Simulation summary

We ran r²SCAN on V3Mo5 (P4/mmm) (under biaxial strain of -0.5% in the (001) plane) and found that its DOS within ~0.2 eV of E_F is 0.544 states/eV per atom, its E(ε) − E(0) is 1.011 meV atom⁻¹ and its mean in-plane stress σ_∥ (positive = tensile) is -2.378 GPa.
When Ta2GaC (R3m) is calculated with GAM, the DOS within ~0.2 eV of E_F is 0.340 states/eV per atom, the average v_F is 5.602 10⁵ m/s, the direction-averaged Drude plasma frequency is 5.049 eV, the Drude ħω_p (ab-plane component) is 5.916 eV, the unscreened plasma frequency along c is 2.545 eV and the mean ρ_0 × λ over crystal directions is 12.98 10⁻¹⁶ Ω m².
We ran TM on Pb3Si2 (R-3m) (in the Sn3Si2 lattice) and found that its DOS within ~0.2 eV of E_F is 0.141 states/eV per atom.
When ordered W0.5Mo0.5Pt (P4/mmm) (in the WMoRh2 lattice) is calculated with SOGGA, the DOS within ~0.2 eV of E_F is 0.961 states/eV per atom.
We ran optB86b-vdW on ordered NiTe0.25S0.75 (Pm) (in the Be4TeS3 lattice) and found that its DOS within ~0.2 eV of E_F is 0.790 states/eV per atom.
We ran HSEsol on Mg4RhCu (I422) and found that its DOS within ~0.2 eV of E_F is 0.184 states/eV per atom.
We ran GGA-PBEsol on ZrPtZn2 (F-43m) and found that its DOS within ~0.2 eV of E_F is 0.405 states/eV per atom, its average v_F is 3.511 10⁵ m/s, its Hill shear modulus is 28.34 GPa, its isotropic Young's modulus in the Voigt–Reuss–Hill (VRH) scheme is 80.07 GPa, its elastic stiffness constant C11 is 165.0 GPa and its elastic stiffness constant C12 is 147.1 GPa.
We ran GGA-PBEsol on LaIr2P2 (I4/mmm) (under 6 GPa pressure) and found that its DOS within ~0.2 eV of E_F is 0.547 states/eV per atom.
When 211 MAX phase vanadium aluminium carbide is calculated with BEEF-vdW, the DOS within ~0.2 eV of E_F is 0.585 states/eV per atom.
When VMnZn (I4mm) is calculated with optB88-vdW, the DOS within ~0.2 eV of E_F is 0.564 states/eV per atom and the average v_F is 1.509 10⁵ m/s.
When YScZn2 (Fm-3m) is calculated with GGA-PBEsol, the DOS within ~0.2 eV of E_F is 1.057 states/eV per atom, the average v_F is 2.802 10⁵ m/s, the direction-averaged Drude plasma frequency is 3.868 eV and the mean ρ_0 × λ over crystal directions is 11.76 10⁻¹⁶ Ω m².
We ran AM05 on MoAlB4 (P6/mmm) and found that its DOS within ~0.2 eV of E_F is 0.377 states/eV per atom.
We ran AM05 on zirconium monophosphide (R3m) and found that its DOS within ~0.2 eV of E_F is 0.231 states/eV per atom and its average v_F is 3.627 10⁵ m/s.
When Ag4Pd4Ge (I4/mmm) (in the Cu4Ag4Ge lattice) is calculated with r²SCAN (remark: doubtful), the DOS within ~0.2 eV of E_F is 0.374 states/eV per atom.
When PtRh (R-3m) is calculated with DFT-LDA, the DOS within ~0.2 eV of E_F is 1.624 states/eV per atom and the average v_F is 4.400 10⁵ m/s.
We ran optPBE-vdW on AlMo5 (Cmmm) and found that its DOS within ~0.2 eV of E_F is 0.673 states/eV per atom.
We ran DFT-LDA on MAX-phase V2CGa and found that its DOS within ~0.2 eV of E_F is 0.578 states/eV per atom.
When VPd3 (Pm-3m) is calculated with r²SCAN+SOC (remark: not the ground state), the DOS within ~0.2 eV of E_F is 1.212 states/eV per atom, the maximum site-projected spin moment is 1.648 μB and the max. abs. orbital moment on a single atom is 0.023 μB.
We ran DFT-LDA on Pb4SiGe3 (P3m1) and found that its DOS within ~0.2 eV of E_F is 0.199 states/eV per atom.
When Ta4RhAu3 (I4/mmm) is calculated with HSE, the DOS within ~0.2 eV of E_F is 0.377 states/eV per atom.
When SrRh2Sn2 (I4/mmm) is calculated with TM, the DOS within ~0.2 eV of E_F is 0.395 states/eV per atom.
When SrRh2B2 (Fddd) is calculated with AM05, the DOS within ~0.2 eV of E_F is 0.210 states/eV per atom.
When Sc2RhPt (P4/mmm) is calculated with HSE, the DOS within ~0.2 eV of E_F is 0.342 states/eV per atom and the average v_F is 7.891 10⁵ m/s.
When Ti2In (Cmcm) (-2.25% biaxial strain in the (001) plane) is calculated with r²SCAN+SOC, the DOS within ~0.2 eV of E_F is 0.794 states/eV per atom, the E(ε) − E(0) is 15.72 meV atom⁻¹ and the mean in-plane stress σ_∥ (positive = tensile) is -6.493 GPa.
When omega-phase titanium (uniaxial [0001] strain of +1.5%, laterally clamped) is calculated with optB88-vdW, the DOS within ~0.2 eV of E_F is 1.074 states/eV per atom, the average v_F is 2.263 10⁵ m/s, the E(ε) − E(0) is 2.651 meV atom⁻¹ and the uniaxial stress (tension positive) is 3.512 GPa.
We ran HSE on Zr2BTe (P63/mmc) and found that its DOS within ~0.2 eV of E_F is 0.403 states/eV per atom.
We ran GGA-PBEsol on Ga4AlN2As3 (R3m) and found that its DOS within ~0.2 eV of E_F is 0.067 states/eV per atom.
We ran r²SCAN on ordered Hf0.5Zr0.5Ge (P4/mmm) and found that its DOS within ~0.2 eV of E_F is 0.203 states/eV per atom and its average v_F is 4.791 10⁵ m/s.
We ran GGA-PBEsol on Au5Si (P-62m) and found that its DOS within ~0.2 eV of E_F is 0.349 states/eV per atom, its direction-averaged Drude plasma frequency is 6.380 eV, its Drude ħω_p (ab-plane component) is 6.159 eV, its unscreened plasma frequency along c is 6.801 eV, its mean ρ_0 × λ over crystal directions is 11.10 10⁻¹⁶ Ω m² and its ρλ figure of merit for basal-plane transport is 11.41 10⁻¹⁶ Ω m².
We ran GGA-PBEsol on HfV2Si6 (C222) and found that its DOS within ~0.2 eV of E_F is 0.305 states/eV per atom, its Hill shear modulus is 134.1 GPa, its isotropic Young's modulus in the Voigt–Reuss–Hill (VRH) scheme is 318.2 GPa, its Hill-averaged Poisson ratio is 0.186, its longitudinal acoustic velocity (polycrystalline average) is 7.553 km/s and its aggregate shear-wave velocity V_S is 4.689 km/s.
When VAu (P4/nmm) is calculated with DFT-LDA, the DOS within ~0.2 eV of E_F is 1.284 states/eV per atom, the average v_F is 2.355 10⁵ m/s and the maximum site-projected spin moment is 0.000 μB.
When AuCu3 (P63/mmc) is calculated with GGA-PBEsol, the DOS within ~0.2 eV of E_F is 0.328 states/eV per atom.